First-principles data

With PW6B95-D3(BJ)//ωB97X-D3(BJ), we obtain for the encounter complex for gas-phase conversion of SiH(CH3)3 and AlH3 into SiH2(CH3)2 and AlH2(CH3) by ligand exchange (singlet spin state) (remark: not checked against measurements) a ΔH(298 K) relative to separated reactants of -44.5 kJ mol⁻¹.
Calculations on the reactant complex of the gas-phase reaction Mo(cyclo[CH2CHCHCHCHCHCH])(CO)2 + cyclo[NHSiH2NHSiH2] → MoH(cyclo[CH2CHCHCHCHCHCH])(cyclo[NSiH2NHSiH2])(CO)2 (singlet; second reactant: a molecular model of a silazane ring of two Si; surface modeled: silicon nitride) with ωB97M-V//ωB97X-D3(BJ) (remark: not checked against measurements; a structure keeps a stray imaginary mode) yield a ΔH(298 K) relative to separated reactants of -118.1 kJ mol⁻¹.
Calculations on the WOCl4···CH3OH reactant complex on the gas-phase addition pathway to W(CH3O)(OH)Cl4 (singlet spin state) with PW6B95-D3(BJ)//ωB97X-D3(BJ) (remark: not checked against measurements) yield a ΔH(298 K) relative to separated reactants of -69.3 kJ mol⁻¹.
With r²SCAN-D4//ωB97X-D3(BJ) (ωB97X-V for some structures), we obtain for the reactant complex of the gas-phase reaction Ru(cymene) + Si(OH)(NH2)3 → RuH(OSi(NH2)3)(cymene) (triplet; second reactant: a molecular model of a silanol on nitride; surface modeled: silicon nitride; cymene: p-cymene) (remark: not checked against measurements) a ΔH(298 K) relative to separated reactants of -131.6 kJ mol⁻¹.
With r²SCAN-D4//ωB97X-D3(BJ), we obtain for a ligand-exchange intermediate for WF6(g) + AlH(CH3)2(g) → WHF5(g) + Al(CH3)2F(g) (singlet, both breaking and forming bonds present) (remark: not checked against measurements) a ΔH(298 K) relative to separated reactants of -93.0 kJ mol⁻¹.
With PW6B95-D3(BJ)//ωB97X-D3(BJ), we obtain for the product complex (PC) for the ligand exchange NbF5(g) + Si2H6(g) → NbHF4(g) + SiH3SiH2F(g) (singlet spin state) (remark: not checked against measurements) a ΔH(298 K) relative to separated reactants of 12.8 kJ mol⁻¹.
Calculations on the product-side complex in the gas-phase protolytic ligand exchange CoCl2 + HI → CoClI + HCl (spin-3/2 state) with PBE0-D3(BJ)//ωB97X-D3(BJ) (remark: not checked against measurements) yield a ΔH(298 K) relative to separated reactants of -53.9 kJ mol⁻¹.
Calculations on an intermediate of the gas-phase protolysis Pt(MeCp)(CH3)3 + HI → Pt(MeCp)(CH3)2I + CH4 (S = 0, reacting bonds present: only the original Pt-C and the newly formed H-C) with r²SCAN-D4//ωB97X-D3(BJ) (remark: not checked against measurements) yield a ΔH(298 K) relative to separated reactants of 67.8 kJ mol⁻¹.
Calculations on the product complex (PC) for the ligand exchange AlH(CH3)2(g) + Zn(C2H5)2(g) → AlH(C2H5)(CH3)(g) + Zn(C2H5)(CH3)(g) (singlet spin state) with ωB97M-V//ωB97X-D3(BJ) (remark: not checked against measurements) yield a ΔH(298 K) relative to separated reactants of -87.1 kJ mol⁻¹.
Calculations on the product complex of the gas-phase ligand exchange Ni(CH2CHCH2)Cp + SiH2Cl2 → NiHCp + SiHCl2CH2CHCH2 (singlet) with PBE0-D3(BJ)//ωB97X-D3(BJ) (remark: not checked against measurements) yield a ΔH(298 K) relative to separated reactants of -41.5 kJ mol⁻¹.
Calculations on the product complex of the gas-phase ligand exchange NbF5 + Al(N(CH3)2)3 → Nb(N(CH3)2)F4 + Al(N(CH3)2)2F (singlet spin state) with PBE0-D3(BJ)//ωB97X-D3(BJ) (remark: not checked against measurements) yield a ΔH(298 K) relative to separated reactants of -228.4 kJ mol⁻¹.
With r²SCAN-D4//ωB97X-D3(BJ), we obtain for the product complex of the gas-phase ligand exchange Ir(C2H4)2Cp + Al(CH3)3 → Ir(C2H4)2(CH3) + Al(CH3)2Cp (singlet) (remark: not checked against measurements) a ΔH(298 K) relative to separated reactants of 4.2 kJ mol⁻¹.